{"compound": "Bi-IV", "method": "PBE", "near-Fermi-level density of states (DOS, window half-width ≈ 0.2 eV) [states/eV per atom]": 0.557, "total energy with respect to the R-3m structure [meV/atom]": 75.80}